Simulation summary

Compound; Case; Theory; Remark; As 3d5/2 CEBE (vs. vacuum, calibrated to one measured line) [eV]
GaAs(100)-(2×2), ending in As-S pairs; "surface As atom (bonded to S and 2 Ga; level with the surface's top heavy atom; one of 4 alike)"; r2SCAN ΔSCF on r2SCAN+rVV10 geometries; "its lab check passed, but had no case like this; its calibration, in a metal, may not carry over"; 46.45